Simulation summary

Calculations on AB-type thermal ALD of HfSi (A = HfI<sub>4</sub>, B = Si<sub>2</sub>H<sub>6</sub>) on Si-terminated HfSi(210) (lattice constants b < c < a) (doses: 10 Pa for 2 s then 100 Pa for 10 s, with 5 s purges) with a mean-field microkinetic model on optB88-vdW//rev-vdW-DF2 (worse than guessing on published processes) (remark: this model missed its lab check; some by-products' volatility is assumed; no growth of HfSi; that may be false, as this functional puts deposition too far uphill) yield a net Hf loading per cycle at T = 100 °C of 0.00 atoms/nm², a net Si loading per cycle at T = 100 °C of 0.00 atoms/nm², a net Hf loading per cycle at T = 200 °C of 0.00 atoms/nm², a net Si loading per cycle at T = 200 °C of 0.00 atoms/nm², a net Hf loading per cycle at T = 300 °C of 0.00 atoms/nm² and a net Si loading per cycle at T = 300 °C of 0.00 atoms/nm².